First-principles data

Crystal, Theory, Remark, Rate per path of descending the step by a hop (25 °C) [s⁻¹], Rate per path of descending the step by a hop (100 °C) [s⁻¹], Rate per path of descending the step by a hop (250 °C) [s⁻¹], Rate per path of descending the step by a hop (400 °C) [s⁻¹]
single Ir adatom at an A-type step on Ir(111) with Mn in every other edge site, transition-state theory on RPBE with PBEsol's prefactor, "the same calculation in r2SCAN+rVV10 missed its lab check on barriers; the adatom is metastable, as it's lower once it enters or rearranges the surface; the added element's arrangement is assumed", 0.029, 18, 28000, 1.6e+06
isolated Cu adatom at an Si-alloyed close-packed step edge on Cu(100) (Si in alternate edge sites), transition-state theory on r2SCAN+rVV10, this method missed its lab check on barriers; the added element's arrangement is assumed, 22, 4100, 1.5e+06, 4.1e+07
single W adatom at an A step (with a square microfacet) of Ru(0001), transition-state theory on PBEsol, "the same calculation in r2SCAN+rVV10 missed its lab check on barriers; the adatom is metastable, as it's lower once it enters or rearranges the surface", 5.3e-12, 3e-07, 0.081, 82
"a single Rh adatom at a B step (with a triangular microfacet), with Si in every second site of its edge, of Rh(111)", transition-state theory on RPBE with PBEsol's prefactor, the same calculation in r2SCAN+rVV10 missed its lab check on barriers; the added element's arrangement is assumed, 5e+07, 4.2e+08, 4.6e+09, 1.8e+10